Calculated properties

Crystal & Symmetry & System & Functional & Remark & Surface formation energy [J m⁻²] \\
\hline
orthorhombic TiCrO4 (100) & Cmmm & 6.4-Å-thick slab & PET-OMat-S (machine-learned potential) & - & 0.44 \\
rhombohedral In3Ga2P4As (11-20) & R3m & 8.2-Å-thick slab & GGA-PBE & - & 0.50 \\
orthorhombic PtSi (001) & Pnma & 6.0-Å-thick slab & GGA-PBE & - & 1.41 \\
rhombohedral Al2PAs (11-20) & R-3m & 12.7-Å-thick slab & r²SCAN & doubtful: it includes the strain energy of another functional's geometry & 0.84 \\
monoclinic Al5GaSb6 (010) & Cm & 13.2-Å-thick slab & vdW-DF2 & doubtful: it includes the strain energy of another functional's geometry & 0.57 \\
RuCuAl4 & R-3m & (11-20) surface, 8.2 Å film & GGA-PBEsol & - & 1.52 \\
monoclinic CSi7 (010) & Cm & 9.1-Å-thick slab & Tersoff (force field) & - & 1.14 \\
rock-salt BaSe & Fm-3m & (001) surface, 16.4 Å film & SevenNet-l3i5 (machine-learned potential) & - & 0.26 \\
L12-ordered Fe3Pt (111) & - & 8.5-Å-thick slab & GGA-PBEsol & - & 2.25 \\
monoclinic VReSi4 (100) & C2/m & 19.1-Å-thick slab & PET-OMat-S (machine-learned potential) & - & 2.23 \\
hexagonal NbSiC2 (10-10) & P6_3mc & 5.5-Å-thick slab & SevenNet-0 (machine-learned potential) & - & 2.06 \\
wurtzite MgS (10-10) & P6_3mc & 13.9-Å-thick slab & GGA-PBEsol & - & 0.60 \\